{"compound": "bare monoclinic-phase HfO2 (-111) substrate", "system": "Br atom (bonded to O of the surface) of reacted Br2 (split into Br (on Hf) and Br (on O)), coverage 0.76 per nm²", "method": "r2SCAN on r2SCAN+rVV10 geometries", "remark": "other products may be lower; less sure, as electrons probably drifted into a level that the hole pulls down", "Bader charge on Br in the core-hole state, including the charge of the hole [e]": 0.70, "core-hole-induced increase in the adsorbate's Bader electron count (overestimates CT)": 0.57}
{"compound": "clean anatase TiO2(101)", "system": "Br atom (bonded to H, and to Ti of the surface) of intact adsorbed HBr, coverage 0.86 per nm²", "method": "r2SCAN on r2SCAN+rVV10 geometries", "remark": "at best metastable, as a reacted form is lower", "ground-state Bader charge of Br [e]": -0.14, "Bader charge on Br in the core-hole state, including the charge of the hole [e]": 0.42, "core-hole-induced increase in the adsorbate's Bader electron count (overestimates CT)": 0.11}
{"compound": "cubic nickel", "space_group": "Fm-3m, cubic", "system": "Br_i center, ferromagnetic, most stable site, Br next to 6 Ni, host Ni displaced off the lattice sites", "method": "RPBE", "Bader charge on Br [e]": -0.36, "Br Bader volume [Å3]": 14.4, "atomic magnetic moment of bromine [μ_B]": 0.05, "net magnetic moment change vs. the perfect lattice [μ_B]": -2.7}
{"compound": "TiAl3", "space_group": "I4/mmm", "system": "Br migration by the interstitial mechanism, at rest Br takes a site of Al and pushes that atom out, at the highest saddle for diffusion in three dimensions, Br next to 4 Al and 2 Ti, host Al displaced off the lattice sites", "method": "r²SCAN", "Bader charge on Br [e]": -1.35, "Br Bader volume [Å3]": 21.6}